Calculated properties

With PBE, we obtain for Li at the Mg position in rhombohedral GaInMgO4 [R3m, rhombohedral] (1 in 4) a ΔE_sub of 3.72 eV.